First-principles data

SevenNet-l3i5 (machine-learned potential) gives orthorhombic In3GaAl2Sb6 [C222] a K0 of 38 GPa.

PBEsol0 predicts that Rb2CdGeSe4 [C2] has a calculated energy band gap of 2.39 eV.